DFT results

Calculations on As<sub>2</sub>CuReV<sub>2</sub> (Imma) with r²SCAN (remark: doubtful: the cell and its end members may not have kept one structure) yield a mixing enthalpy with respect to P4/nmm VCuAs and P4/nmm VReAs of -46.53 meV per atom.